PBEsol gives trigonal Nb$_4$MoSi$_3$C$_8$ in P3m1 a mean atomic volume of 12.4 Å³/atom.

HSE06 predicts that trigonal CaSnSeO$_6$ in P312 has a ΔE$_f$ of -1.59 eV atom⁻¹.

HSE06+D3(BJ) predicts that hexagonal OsO$_2$F$_4$ in P6$_1$ has a calculated E$_g$ (direct) of 3.855 eV.

PET-OMat-S (machine-learned potential) predicts that rhombohedral Zr$_4$Ir$_2$Co in R$\bar{3}$m (+1% biaxial strain in the (0001) plane) has a mean atomic volume of 19.4 Å³/atom.

rVV10 predicts that triclinic C$_4$H$_{12}$F$_4$O$_2$Se$_2$Sn$_2$ in P$\bar{1}$ has a directional harmonic mean hole mass ⟨1/m$_h$*⟩⁻¹ of 2.596 m0.

HSE06+D3 gives TlInCl6 in C2 (-1.2% biaxial strain in the (001) plane) (remark: doubtful) a directional harmonic mean hole mass ⟨1/m$_h$*⟩⁻¹ of 2.219 m0.

PBEsol+U gives rhombohedral Ca$_3$NiMnO$_6$ in R$\bar{3}$c (-3.6% biaxial strain in the (11-20) plane, other dimensions held) (remark: not the ground state) a magnetization M of 0.45 μB/atom.

r2SCAN+SOC predicts that tetragonal CeIrAl$_4$Ga$_2$ in P4/mmm (+2.25% shear strain between [110] and [001]) has a density of states N(E) averaged over approximately E$_F$ ± 0.2 eV of 0.835 states/eV per atom.